Simulation summary

crystal  system  functional  remark  Fermi contact term of the ¹¹⁹Sn hyperfine interaction [MHz]  anisotropic part (A∥ − a)/2 of the ¹¹⁹Sn hyperfine interaction [MHz]
rutile tin(IV) oxide  pair made of Ga at the Sn position and Nb at the Sn position, charge +1, spin 1/2, about Cs symmetry, nucleus: Sn with 6 O at 2.05 to 2.09 Å, 4.85 Å from the atom with the most spin, mean of 2 alike  r2SCAN on HSE06 geometries  the isotropic part lacks core polarization  21.1  -0.40